Simulation summary

| compound | symmetry | case | theory | remark | result |
|---|---|---|---|---|---|
| c-In2O3 | - | carbon atom occupying an oxygen lattice site complexed with a fluorine atom occupying an oxygen lattice site (CO–FO), charge +1, C1 symmetry, local vibrational mode: the highest of 3, mainly a stretch of In-C | HSE06 at r2SCAN's lattice | its lab check passed, but had no case like this | harmonic vibrational frequency 760 cm-1 |
| the second transition state in the aqueous cleavage of the In-O bond of In(OH)2(H2O)-OSn(OH)3 (a cluster model of an oxide of In, Ga, Zn or Sn, such as IGZO or ITO) by H3PO4 | - | 3 further explicit waters, etchant at 1 mol/L, a path on which the metal first binds the new group; at this point: In-O breaks | B3LYP-D4/C-PCM | - | modulus of the imaginary frequency ω_i 73 cm-1 |
| anatase TiO2 | I41/amd | N on O's site, net spin 1 μB at charge +4 and 2 μB at charge +3, in a metastable form at charge +4 | HSE06 hybrid DFT | it has rearranged away from the named sites; one charge is never the lowest (negative U); the carrier changes its orbital on the way; one vibration describes it poorly; from an extrapolated curve; such barriers missed their lab check, and real ones can be far lower | ΔE_b for electron capture, q = +4 (classical, from potential energy curves along the configuration coordinate) 0.88 eV; Marcus-theory energy barrier to electron capture, initial charge +4 0.26 eV |
| HfSSe monolayer on a GaSe monolayer in AbbA CbA stacking, with HfSSe ordered S-Hf-Se from the bottom | - | stacking notation starts at the bottom, capitals mark anions, common in-plane lattice imposed on the layers | rev-vdW-DF2 with spin-orbit coupling | not checked against measurements | VBM at Γ relative to the vacuum level above -5.918 eV; layer-resolved VBM weight (layer 1, numbered bottom to top) 2 %; layer-resolved VBM weight (layer 2, numbered bottom to top) 98 %; M-valley conduction band edge E_c relative to the vacuum level on the upper side -5.199 eV; fraction of the CBM state localized on layer 1 from the bottom 1 %; fraction of the CBM state localized on layer 2 from the bottom 99 % |
| zinc-blende GaSb | - | copper atom occupying a gallium lattice site (CuGa), N_defect = 1e20 cm^-3, charge state -2, free-carrier scattering omitted | r2SCAN + T-matrix and Boltzmann transport | this method missed its lab check on dopants that give free carriers; the defect's scattering is probably a little low | average inverse relaxation time for phonon-defect scattering at 0.5 THz 0.027 ns⁻¹; average inverse relaxation time for phonon-defect scattering at 1 THz 0.65 ns⁻¹; average inverse relaxation time for phonon-defect scattering at 1.5 THz 5.5 ns⁻¹; average inverse relaxation time for phonon-defect scattering at 2 THz 12 ns⁻¹; average inverse relaxation time for phonon-defect scattering at 3 THz 0.80 ns⁻¹ |
| N_O near the a-Al2O3/a-InGa3Zn2O8 interface | - | interface 1, depth 0.7 Å into a-Al2O3, 3 aluminum neighbors | TASK | one site in one model; a metastable level in HSE06; includes a wider rearrangement of the stack; not converged with the cell's size; an unsure charge correction; its depth differs with its charge; the same calculation in HSE06 missed its lab check | trap energy E_T − E_V for the +4/+3 transition, with respect to the a-InGa3Zn2O8 valence band 1.24 eV |
| chlorine-terminated Ge(001)-2×1 surface | - | reaction PH3(g) + Cl* → PH2* + HCl(g) (exchange with a surface group; the two bonds swap partners) at a surface Ge atom, surface supercell of 2.56 nm² | r2SCAN+rVV10 | not checked against measurements | ΔE_ads before reaction (negative if bound) -0.14 eV; energy of the separated products relative to the separated reactants 0.13 eV; energy change from separated reactants to products still adsorbed on the surface 0.03 eV; energy cost of desorbing the gaseous product from the surface 0.10 eV |
| reaction Co(acac)2* → Co(CH3C(O)CHC(CH2)O)(acac)* + H* on Si-terminated CoSi2(111) precovered with 6.1 Co per nm² | - | 1.49 nm² cell, acac: acetylacetonate | r2SCAN+rVV10//rev-vdW-DF2 | the same calculation in rev-vdW-DF2 missed its lab check on clean surfaces' barriers; may include the slab's own magnetism; may be bound too weakly, as this method favours another spin | E_a from the adsorbed reactant 0.79 eV |
| m-ZrO2 | - | carbon atom occupying an oxygen lattice site (CO), 4-fold Zr-coordinated O site, mean distance 2.21 Å, total magnetic moment 0 μB for q = 0 and 1 μB for q = -1, metastable configuration for q = 0 | HSE06 hybrid DFT | one charge is never the lowest (negative U); a lower electronic state was found; one vibration describes it poorly; from an extrapolated curve; such values missed their lab check | Huang–Rhys factor in charge state -1, starting from the geometry of charge state 0 98 |
| amorphous In-Zn-O with In:Zn = 1:1 | - | O atom (bonded to 1 In and 2 Zn; 3.15 Å from the defect) at an O vacancy holding one H (charge -1; as H on metal; the missing O was bonded to 1 In and 2 Zn; nearest metals Zn at 1.8 Å, In at 2.4 Å, Zn at 2.4 Å, In at 3.4 Å and Zn at 3.7 Å) | r2SCAN meta-GGA | not checked against measurements; a learned potential made the glass; it may ionize in a larger cell; metals trap two of the electrons, and in HSE06 such forms are almost never as stable as charge +1; without the cell's charged background, about 0.2 eV higher per unit of positive charge; with the core hole its sign may differ | initial-state O 1s core-level binding energy shift relative to the O average in the defect-free film -0.47 eV; initial-state O 1s core-level binding energy shift relative to the same atom in the defect-free structure -0.26 eV |
| hydroxylated α-Al2O3(0001) (15.3 bridging OH nm⁻²) | - | reaction O-AlMeCl* + O → O-AlCl(CH2)* + OH (hydrogen abstraction by a radical; following O-H* + AlMe2Cl → O-AlMeCl* + CH4; the grafted Al is bonded to one O and two OH of the surface), simulation cell of area 1.37 nm² | transition-state theory on RPBE//r2SCAN+rVV10 | not checked against measurements | log10 k for the surface reaction of the adsorbed reactant (k in s⁻¹, 100 °C) 11.1; log10 k for the surface reaction of the adsorbed reactant (k in s⁻¹, 200 °C) 11.5; log10 k for the surface reaction of the adsorbed reactant (k in s⁻¹, 300 °C) 11.7; log10 k for the surface reaction of the adsorbed reactant (k in s⁻¹, 400 °C) 11.9 |
| amorphous In-Ga-O with In:Ga = 1:1 | - | Ga atom (bonded to 4 O; 3.76 Å from the defect) at interstitial H (charge +1; as a hydroxyl; nearest metals Ga at 2.4 Å, Ga at 2.4 Å, In at 2.8 Å, In at 2.9 Å and Ga at 3.0 Å) | LAK on r2SCAN geometries | such values missed their lab check; a learned potential made the glass; includes a lasting rearrangement of the glass | NQCC C_Q for Ga-71 17.7 MHz |
| amorphous 2:1:3 indium-gallium-zinc oxide | - | O atom (bonded to 3 In; to 4 In without the defect; 3.70 Å from the defect) at interstitial H (charge +1; as a hydroxyl; nearest metals Zn at 2.4 Å, Zn at 2.5 Å, In at 2.5 Å, Ga at 2.7 Å and In at 2.7 Å) | r2SCAN meta-GGA | not checked against measurements; a learned potential made the glass; includes a lasting rearrangement of the glass; without the cell's charged background, about 0.2 eV higher per unit of positive charge; with the core hole its sign may differ | initial-state O 1s core-level binding energy shift relative to the O average in the defect-free film 0.01 eV; initial-state O 1s core-level binding energy shift relative to the same atom in the defect-free structure -0.14 eV |
| low-density amorphous structure of InGaZnO4 at 5.53 grams per cubic centimetre | - | Zn atom (bonded to 4 O; 3.23 Å from the defect) at an O vacancy with one H 2.7 Å away (charge -1; as H on metal; the missing O was bonded to 2 In and 1 Zn; the metals nearest to the vacant site are Zn at 1.7 Å, In at 1.7 Å, In at 2.3 Å, Zn at 3.2 Å and In at 3.3 Å) | LAK on r2SCAN geometries | such values missed their lab check; a learned potential made the glass; metals trap two of the electrons, and in HSE06 such forms are almost never as stable as charge +1 | ⁶⁷Zn quadrupole coupling constant (C_Q) -14.8 MHz |
| TaSi2 | P6_222 | freestanding [10-10]-oriented nanowire, 0.58 nm in diameter,, Ta5Si10 per period, 15 atoms in total | PBEsol on rescaled r2SCAN geometries | partly reconstructed from the ideal cut | N(E_F) 0.359 states/(eV atom) |
| gaseous MoO2H2 | - | name: dihydridodioxomolybdenum | binary-encounter-Bethe (BEB) theory on G0W0 levels//ωB97X-D3(BJ) | not checked against measurements | peak total electron-impact ionisation cross-section 8.23 Å²; E(σ_max) for electron-impact ionization 88 eV |